crystal, case, method, remark, result
bare (111)-oriented nickel surface, "ordered monolayer of the sulfonic acid C12H26O3S (R-SO3H → RSO3* + ½ H2, R = dodecyl)", BEEF-vdW on rev-vdW-DF2 geometries, "not checked against measurements; a small difference, which magnifies errors", "reaction energy per added molecule (on going from 3.21 to 3.85 per nm², negative if favourable) -0.3 eV; reaction energy per added molecule (on going from 3.85 to 4.81 per nm², negative if favourable) -2.6 eV"
uncoated MgO(100) substrate, "ordered monolayer of the thiol C12H26S (R-SH → RS* + H*, R = dodecyl, H* on a surface anion)", optB88-vdW on rev-vdW-DF2 geometries, "not checked against measurements; a small difference, which magnifies errors; at one density or more, protons moved, so the layer isn't quite the equation's product", "reaction energy per added molecule (on going from 3.25 to 3.79 per nm², negative if favourable) -1.8 eV; reaction energy per added molecule (on going from 3.79 to 4.55 per nm², negative if favourable) -2.1 eV"
bare (111)-oriented rhodium surface, "ordered monolayer of the thiol C11H24OS (R-SH → RS* + ½ H2, R = 11-hydroxyundecyl)", BEEF-vdW on rev-vdW-DF2 geometries, "not checked against measurements; a small difference, which magnifies errors", "reaction energy per added molecule (on going from 4.02 to 4.60 per nm², negative if favourable) -1.1 eV; reaction energy per added molecule (on going from 4.60 to 5.36 per nm², negative if favourable) -3.1 eV"
bare (110)-oriented tantalum surface, "ordered monolayer of the phosphonic acid C6H7O3P (R-PO(OH)2 → RPO3* + H2, R = phenyl)", rev-vdW-DF2, "not checked against measurements; a small difference, which magnifies errors", "reaction energy per added molecule (on going from 3.72 to 4.35 per nm², negative if favourable) -3.4 eV; reaction energy per added molecule (on going from 4.35 to 5.21 per nm², negative if favourable) -2.1 eV"
uncoated ZrN(100) substrate, "ordered monolayer of the thiol C4H10S (R-SH → RS* + ½ H2, R = butyl)", BEEF-vdW on rev-vdW-DF2 geometries, "not checked against measurements; a small difference, which magnifies errors", "reaction energy per added molecule (on going from 3.18 to 3.82 per nm², negative if favourable) -1.8 eV; reaction energy per added molecule (on going from 3.82 to 4.77 per nm², negative if favourable) -2.1 eV"
clean monoclinic ZrO2(001), "ordered monolayer of the alcohol C18H38O (R-OH → RO* + H*, R = octadecyl, H* on a surface anion)", BEEF-vdW on rev-vdW-DF2 geometries, "not checked against measurements; the surface may rebuild to a lower form; a small difference, which magnifies errors", "reaction energy per added molecule (on going from 2.48 to 3.73 per nm², negative if favourable) -2.3 eV"
"Si(111), with one OH on each top Si atom", "ordered monolayer of the aminosilane C14H16F17NSi (O-H* + R-SiMe2(NMe2) → O-SiMe2R* + HNMe2, R = 1H,1H,2H,2H-perfluorodecyl)", BEEF-vdW on rev-vdW-DF2 geometries, "not checked against measurements; a small difference, which magnifies errors", "reaction energy per added molecule (on going from 2.23 to 2.61 per nm², negative if favourable) -0.8 eV; reaction energy per added molecule (on going from 2.61 to 3.13 per nm², negative if favourable) 1.4 eV"
bare RuAl(110), "ordered monolayer of the phosphonic acid C11H25O4P (R-PO(OH)2 → RPO3H* + ½ H2, R = 11-hydroxyundecyl)", r2SCAN+rVV10 on rev-vdW-DF2 geometries, "not checked against measurements; r2SCAN+rVV10's magnetism here may be an artefact; a small difference, which magnifies errors", "reaction energy per added molecule (on going from 3.19 to 3.99 per nm², negative if favourable) -2.7 eV"